Computed values

According to r2SCAN+rVV10, triclinic PbSbF₇ in P1̄ has a Vzz at the Pb nucleus of -25.8 ×10²¹ V/m², an EFG asymmetry parameter η at the Pb site of 0.91, a Vzz at the Sb nucleus of 2.02 ×10²¹ V/m², an EFG asymmetry parameter η at the Sb site of 0.16, a magnitude of the Sb quadrupole coupling constant of 26.6 MHz and a highest pure quadrupole resonance frequency of antimony of 7.93 MHz.
At the r2SCAN meta-GGA level, tetragonal BaTb₂PdO₅ in P4/mbm shows a Vzz at the Ba nucleus of -8.09 ×10²¹ V/m², an EFG asymmetry parameter η at the Ba site of 0.00, a magnitude of the Ba quadrupole coupling constant of 46.2 MHz and a highest pure quadrupole resonance frequency of barium of 23.1 MHz.
According to r2SCAN+rVV10, monoclinic C₁₂H₈CdN₈ in C2/c has a Vzz at the Cd nucleus of 4.26 ×10²¹ V/m² and an EFG asymmetry parameter η at the Cd site of 0.83.
At the r2SCAN meta-GGA level, rhombohedral YScN₂ in R3̄m shows a Vzz at the Y nucleus of -2.04 ×10²¹ V/m², an EFG asymmetry parameter η at the Y site of 0.00, a Vzz at the Sc nucleus of 0.60 ×10²¹ V/m², an EFG asymmetry parameter η at the Sc site of 0.00, a magnitude of the Sc quadrupole coupling constant of 3.21 MHz and a highest pure quadrupole resonance frequency of scandium of 0.688 MHz.